Computed values

rev-vdW-DF2 gives Nb5Ir in Cmmm (under 4 GPa pressure) a density of states N(E) averaged over approximately EF ± 0.2 eV of 0.593 states/eV per atom.

MS2 predicts that MgSc2Ir in P4/mmm has a density of states N(E) averaged over approximately EF ± 0.2 eV of 0.566 states/eV per atom and a mean Fermi speed of 4.127 10⁵ m/s.

SCAN predicts that Pt3Te2 in R32 has a density of states N(E) averaged over approximately EF ± 0.2 eV of 0.292 states/eV per atom.

DFT-PBEsol gives PtAg2Au2 in Cm a density of states N(E) averaged over approximately EF ± 0.2 eV of 0.310 states/eV per atom.